First-principles data

When CaYAuSn (space group F-43m) is calculated with r2SCAN, the absorptive part of the interband relative permittivity at 0.5 eV is 59, the absorptive part of the interband relative permittivity at 0.75 eV is 22, the absorptive part of the interband relative permittivity at 1 eV is 33, the absorptive part of the interband relative permittivity at 1.25 eV is 32, the absorptive part of the interband relative permittivity at 1.5 eV is 16 and the absorptive part of the interband relative permittivity at 2 eV is 18.
We ran r2SCAN on Sr2CuRhO6 (space group I4/m) and found that its absorptive part of the interband relative permittivity at 0.5 eV is 17, its absorptive part of the interband relative permittivity at 0.75 eV is 13, its absorptive part of the interband relative permittivity at 1 eV is 14, its absorptive part of the interband relative permittivity at 1.25 eV is 10, its absorptive part of the interband relative permittivity at 1.5 eV is 11 and its absorptive part of the interband relative permittivity at 2 eV is 9.2.
When L12 NbZn3 (space group Pm-3m) is calculated with r2SCAN, the absorptive part of the interband relative permittivity at 0.5 eV is 13, the absorptive part of the interband relative permittivity at 0.75 eV is 18, the absorptive part of the interband relative permittivity at 1 eV is 23, the absorptive part of the interband relative permittivity at 1.25 eV is 17, the absorptive part of the interband relative permittivity at 1.5 eV is 14 and the absorptive part of the interband relative permittivity at 2 eV is 9.4.
We ran r2SCAN on AgAu2Zn (space group Cmmm) and found that its absorptive part of the interband relative permittivity at 0.5 eV is 109, its absorptive part of the interband relative permittivity at 0.75 eV is 50, its absorptive part of the interband relative permittivity at 1 eV is 25, its absorptive part of the interband relative permittivity at 1.25 eV is 12, its absorptive part of the interband relative permittivity at 1.5 eV is 8.0 and its absorptive part of the interband relative permittivity at 2 eV is 5.9.
We ran r2SCAN on Ti6GeSb2 (space group P-62m) and found that its absorptive part of the interband relative permittivity at 0.5 eV is 50, its absorptive part of the interband relative permittivity at 0.75 eV is 49, its absorptive part of the interband relative permittivity at 1 eV is 41, its absorptive part of the interband relative permittivity at 1.25 eV is 40, its absorptive part of the interband relative permittivity at 1.5 eV is 35 and its absorptive part of the interband relative permittivity at 2 eV is 14.
When D024 TiPt3 is calculated with r2SCAN, the absorptive part of the interband relative permittivity at 3 eV is 30 and the absorptive part of the interband relative permittivity at 5 eV is 7.7.
When aurostibite (gold diantimonide) is calculated with r2SCAN, the absorptive part of the interband relative permittivity at 3 eV is 19 and the absorptive part of the interband relative permittivity at 5 eV is 5.2.
We ran r2SCAN on Sc2Pd4ZnSn (space group R-3m) and found that its absorptive part of the interband relative permittivity at 3 eV is 10 and its absorptive part of the interband relative permittivity at 5 eV is 11.
We ran r2SCAN on CaMg9Al3 (space group C2/m) and found that its absorptive part of the interband relative permittivity at 3 eV is 5.9 and its absorptive part of the interband relative permittivity at 5 eV is 1.6.
When La2Fe2O7 (space group Fd-3m) is calculated with r2SCAN+U, the absorptive part of the interband relative permittivity at 0.5 eV is 7.4, the absorptive part of the interband relative permittivity at 0.75 eV is 10, the absorptive part of the interband relative permittivity at 1 eV is 11, the absorptive part of the interband relative permittivity at 1.25 eV is 5.3, the absorptive part of the interband relative permittivity at 1.5 eV is 3.0 and the absorptive part of the interband relative permittivity at 2 eV is 2.2.
We ran r2SCAN on LaScIn2 (space group P4/mmm) and found that its absorptive part of the interband relative permittivity at 0.5 eV is 24, its absorptive part of the interband relative permittivity at 0.75 eV is 44, its absorptive part of the interband relative permittivity at 1 eV is 40, its absorptive part of the interband relative permittivity at 1.25 eV is 33, its absorptive part of the interband relative permittivity at 1.5 eV is 27 and its absorptive part of the interband relative permittivity at 2 eV is 25.
When Sr8Ag (space group I4/mmm) is calculated with r2SCAN, the absorptive part of the interband relative permittivity at 0.5 eV is 74, the absorptive part of the interband relative permittivity at 0.75 eV is 52, the absorptive part of the interband relative permittivity at 1 eV is 32, the absorptive part of the interband relative permittivity at 1.25 eV is 17, the absorptive part of the interband relative permittivity at 1.5 eV is 10 and the absorptive part of the interband relative permittivity at 2 eV is 4.8.
We ran r2SCAN on Zr2Pd2Zn (space group P4/mbm) and found that its absorptive part of the interband relative permittivity at 3 eV is 15 and its absorptive part of the interband relative permittivity at 5 eV is 8.7.
We ran r2SCAN on Zr (zirconium) (space group R-3m) and found that its absorptive part of the interband relative permittivity at 3 eV is 15 and its absorptive part of the interband relative permittivity at 5 eV is 7.5.
When Ag2InAl (space group C2/m) is calculated with r2SCAN, the absorptive part of the interband relative permittivity at 0.5 eV is 83, the absorptive part of the interband relative permittivity at 0.75 eV is 59, the absorptive part of the interband relative permittivity at 1 eV is 40, the absorptive part of the interband relative permittivity at 1.25 eV is 25, the absorptive part of the interband relative permittivity at 1.5 eV is 17 and the absorptive part of the interband relative permittivity at 2 eV is 17.
We ran r2SCAN on Ac2Al3Si (space group Pmm2) and found that its absorptive part of the interband relative permittivity at 3 eV is 16 and its absorptive part of the interband relative permittivity at 5 eV is 6.6.
We ran r2SCAN on La3CoIn (space group C2/m) and found that its absorptive part of the interband relative permittivity at 3 eV is 12 and its absorptive part of the interband relative permittivity at 5 eV is 5.2.
We ran r2SCAN+rVV10 on Ni2PdSe6 (space group C2/m) and found that its absorptive part of the interband relative permittivity at 0.5 eV is 50, its absorptive part of the interband relative permittivity at 0.75 eV is 43, its absorptive part of the interband relative permittivity at 1 eV is 38, its absorptive part of the interband relative permittivity at 1.25 eV is 36, its absorptive part of the interband relative permittivity at 1.5 eV is 32 and its absorptive part of the interband relative permittivity at 2 eV is 24.
When ScHfIr6 (space group P4/mmm) is calculated with r2SCAN, the absorptive part of the interband relative permittivity at 3 eV is 22 and the absorptive part of the interband relative permittivity at 5 eV is 15.
When La2Mg4NiAu (space group Amm2) is calculated with r2SCAN, the absorptive part of the interband relative permittivity at 0.5 eV is 65, the absorptive part of the interband relative permittivity at 0.75 eV is 43, the absorptive part of the interband relative permittivity at 1 eV is 30, the absorptive part of the interband relative permittivity at 1.25 eV is 24, the absorptive part of the interband relative permittivity at 1.5 eV is 27 and the absorptive part of the interband relative permittivity at 2 eV is 23.
We ran r2SCAN on CaNi4Sn (space group F-43m) and found that its absorptive part of the interband relative permittivity at 3 eV is 10 and its absorptive part of the interband relative permittivity at 5 eV is 7.2.
We ran r2SCAN on AuTi5N4 (space group R-3m) and found that its absorptive part of the interband relative permittivity at 0.5 eV is 108, its absorptive part of the interband relative permittivity at 0.75 eV is 75, its absorptive part of the interband relative permittivity at 1 eV is 42, its absorptive part of the interband relative permittivity at 1.25 eV is 36, its absorptive part of the interband relative permittivity at 1.5 eV is 27 and its absorptive part of the interband relative permittivity at 2 eV is 10.
We ran r2SCAN on MgZrRuIr (space group F-43m) and found that its absorptive part of the interband relative permittivity at 0.5 eV is 46, its absorptive part of the interband relative permittivity at 0.75 eV is 31, its absorptive part of the interband relative permittivity at 1 eV is 18, its absorptive part of the interband relative permittivity at 1.25 eV is 23, its absorptive part of the interband relative permittivity at 1.5 eV is 25 and its absorptive part of the interband relative permittivity at 2 eV is 14.
When InW3O9 (space group P6mm) is calculated with r2SCAN+U, the absorptive part of the interband relative permittivity at 3 eV is 1.8 and the absorptive part of the interband relative permittivity at 5 eV is 8.3.
We ran r2SCAN on MgGa5 (space group Cm) and found that its absorptive part of the interband relative permittivity at 0.5 eV is 254, its absorptive part of the interband relative permittivity at 0.75 eV is 141, its absorptive part of the interband relative permittivity at 1 eV is 107, its absorptive part of the interband relative permittivity at 1.25 eV is 61, its absorptive part of the interband relative permittivity at 1.5 eV is 43 and its absorptive part of the interband relative permittivity at 2 eV is 24.
We ran r2SCAN+rVV10 on MgZrSb2 (space group Imm2) and found that its absorptive part of the interband relative permittivity at 0.5 eV is 21, its absorptive part of the interband relative permittivity at 0.75 eV is 26, its absorptive part of the interband relative permittivity at 1 eV is 22, its absorptive part of the interband relative permittivity at 1.25 eV is 21, its absorptive part of the interband relative permittivity at 1.5 eV is 21 and its absorptive part of the interband relative permittivity at 2 eV is 18.
We ran r2SCAN on MgCoGa (space group Pmmm) and found that its absorptive part of the interband relative permittivity at 0.5 eV is 7.3, its absorptive part of the interband relative permittivity at 0.75 eV is 18, its absorptive part of the interband relative permittivity at 1 eV is 34, its absorptive part of the interband relative permittivity at 1.25 eV is 73, its absorptive part of the interband relative permittivity at 1.5 eV is 38 and its absorptive part of the interband relative permittivity at 2 eV is 18.
When Au3GaSb (space group P2_1/m) is calculated with r2SCAN, the absorptive part of the interband relative permittivity at 0.5 eV is 62, the absorptive part of the interband relative permittivity at 0.75 eV is 46, the absorptive part of the interband relative permittivity at 1 eV is 35, the absorptive part of the interband relative permittivity at 1.25 eV is 25, the absorptive part of the interband relative permittivity at 1.5 eV is 21 and the absorptive part of the interband relative permittivity at 2 eV is 19.
When LaScCu2Sn2 (space group P-3m1) is calculated with r2SCAN, the absorptive part of the interband relative permittivity at 3 eV is 11 and the absorptive part of the interband relative permittivity at 5 eV is 9.6.
When Hf2VAl3 (space group P6_3/mmc) is calculated with r2SCAN, the absorptive part of the interband relative permittivity at 0.5 eV is 30, the absorptive part of the interband relative permittivity at 0.75 eV is 37, the absorptive part of the interband relative permittivity at 1 eV is 40, the absorptive part of the interband relative permittivity at 1.25 eV is 41, the absorptive part of the interband relative permittivity at 1.5 eV is 36 and the absorptive part of the interband relative permittivity at 2 eV is 22.
We ran r2SCAN on ScAgZnGa (space group F-43m) and found that its absorptive part of the interband relative permittivity at 0.5 eV is 16, its absorptive part of the interband relative permittivity at 0.75 eV is 19, its absorptive part of the interband relative permittivity at 1 eV is 20, its absorptive part of the interband relative permittivity at 1.25 eV is 20, its absorptive part of the interband relative permittivity at 1.5 eV is 26 and its absorptive part of the interband relative permittivity at 2 eV is 19.
When SrNi4Ga6 (space group P-6m2) is calculated with r2SCAN, the absorptive part of the interband relative permittivity at 3 eV is 11 and the absorptive part of the interband relative permittivity at 5 eV is 8.1.